* Cu2Hg0.25Mn0.75SnS4 (I-42m), random alloy: r2SCAN volume per atom 21 Å3/atom